We ran PET-OMat-S (machine-learned potential) on beta-silicon nitride (#176) (starting from the P63 structure) and found that its energy difference ΔE with respect to the P63/m phase is 0.00 meV/atom.